First-principles data

* TiV2Cr (space group Immm): DFT-r2SCAN density of states within about 0.2 eV of the Fermi level 1.238 states/eV per atom, mean Fermi velocity 2.986 10⁵ m/s, shear modulus (Hill average) 57.12 GPa, Young's modulus (Hill average) 154.9 GPa, Poisson's ratio (Hill average) 0.356, longitudinal speed of sound in a polycrystal 6.442 km/s
* Fr2PdF5 (space group P4/mmm), +0.5% biaxial strain in the (001) plane: DFT-PBEsol density of states within about 0.2 eV of the Fermi level 0.070 states/eV per atom, energy relative to the unstrained cell -0.125 meV/atom, mean in-plane stress, positive in tension 0.186 GPa